formula, system, theory, remark, "core-level C 1s binding-energy shift (relative to C bonded to H and 2 C in gaseous pyridine, 1.39 and 1.39 Å from its heavy neighbours) [eV]"
α-cristobalite SiO2(101) with 4.9 F per nm², "C atom (bonded to H and 2 C; one of 3 alike) of intact adsorbed pyridine, coverage 0.61 per nm²", HSE06 ΔSCF on r²SCAN+rVV10 geometries, not checked against measurements, 1.00